Computed values

| Formula | Symmetry | measured | Method | Result |
|---|---|---|---|---|
| Ge6SiO8 | F-43m | - | r2SCAN+rVV10 | formation energy -1.56 eV/atom |
| alpha-Sr3(PO4)2 | R-3m | density = 4.53 g/cm³ (trigonal) | r²SCAN | crystallographic density D_x 4.52 g cm⁻³; energy relative to competing phases -48 meV atom⁻¹; energy of cohesion 5.84 eV/atom |